First-principles data

With optB88-vdW//rev-vdW-DF2, we obtain for cyclo[CCH(O)CH2CH2CCHCHCH](ads) on Rh(100) (remark: the same calculation in rev-vdW-DF2 missed its lab check) an energy of formation from H2O(g), CH4(g) and H2(g) of 6.73 eV. With DD-PBE0, we obtain for a-InGaZnO4:O_i (at a site where it rests at charge 0 as a peroxide ion, with O bonded to Ga at 1.87 Å, Zn at 2.24 Å, and O bonded to Zn at 2.02 Å, Zn at 2.17 Å, In at 2.31 Å, Fermi level at the conduction band minimum, against ½O2) (remark: a learned potential made the glass; not checked against measurements, and a related check on crystals missed; one site in one model; includes a lasting rearrangement of the glass) a defect formation energy E^f[X^q] for q = 0 of 1.05 eV. Calculations on SiH2Cl adsorbed on Ru/Si-terminated CsCl-type RuSi(110) precovered with 2.1 tmm per nm² (0.97 nm² cell, tmm: trimethylenemethane) with rev-vdW-DF2 (remark: this method missed its lab check on clean surfaces) yield an energy of formation from SiH4(g), HCl(g) and H2(g) of -2.39 eV and an E_ads − E_ads(clean surface), positive if weaker of -0.16 eV. With optB88-vdW//rev-vdW-DF2, we obtain for Al(CH3)2BrCl at Al-terminated ZrAl3(110) (D0₂₃ phase) (remark: the same calculation in rev-vdW-DF2 missed its lab check) a formation energy w.r.t. Al(s) + HBr(g) + CH4(g) + HCl(g) + H2(g) of -3.15 eV.